First-principles data

[r2SCAN] cubic RhPdPtSn (space group F-43m, #216): mean atomic volume = 16 Å³/atom
[r2SCAN] orthorhombic YBi2WO8 (space group Cmmm, #65): principal EFG component V_zz at the W site = 18.0 ×10²¹ V/m², η of the EFG at W = 0.39